DFT results

formula, case, theory, remark, "EB(Zn 2p3/2) (adsorbate-free surface E_vac = 0, calibrated to one experimental line) [eV]"
amorphous InGaZnO4 with 6.9 OH per nm², "surface Zn atom (bonded to 4 O; 3.5 Å below the adsorbate-free surface's top heavy atom; one of 2 alike) beside reacted AlEt3 (split into C4H10Al (on O) and C2H5 (on Ga)), coverage 0.86 per nm²", HSE06 ΔSCF on r2SCAN+rVV10 geometries, "its lab check passed, but had no case like this; one small patch, and a learned potential made the glass; the surface is metastable, as it has a lower form; its calibration, in a metal, may not carry over; other products may be lower", 1026.21